compound	symmetry	theory	CIELAB lightness	CIELAB a*	b* value	C* (CIELAB color)
WPd4Pt4	No. 139	DFT (r2SCAN)	87	0.00	-1	1